Simulation summary

[r²SCAN0] orthorhombic ordered Ba0.5Sr0.5Hf0.5Ti0.5O3 (#47) (remark: doubtful: it includes the strain energy of another functional's geometry): mixing enthalpy with respect to Amm2 BaSrTi2O6 and Amm2 BaSrHf2O6 = 17.39 meV/atom
[LDA] trigonal Sn2ZnNi(11-20) surface (#164), 4.2 Å film: workfunction = 4.6 eV